Simulation summary

SiCl2CH3 bound to the Si-terminated (210) face of HfSi (unit cell with b < c < a)
functional: rev-vdW-DF2
nearest surface Hf distance from adsorbate Si: 2.63 Å
nearest surface Hf distance from adsorbate Cl: 2.62 Å
C–H bond length in the adsorbate: 1.10 Å
C–Si bond length in the adsorbate: 1.88 Å
longest Si-Cl bond length in the adsorbate: 2.32 Å